Calculated properties

| Compound | System | Theory | Remark | Estimated asymptotic outward kinetic energy of Al₂Cl₄ for an initial recoil energy of 5.309 eV [eV] |
|---|---|---|---|---|
| surface obtained by adding 4.8 Cl atoms per nm² to bare Al(111) | recoil ejection of AlCl from the surface, kick along the outward normal to the group fragment of 1 Al and 1 Cl as a whole with ligands that it shared with its neighbours, which has 9 Al-Al and 1 Cl-Al bonds to the surface and whose Al lies 5.60 Å below the highest atom, 0.83 nm² cell at 0 K | r2SCAN molecular dynamics | not checked against measurements; it's so stretched that it may come apart | 0.44 |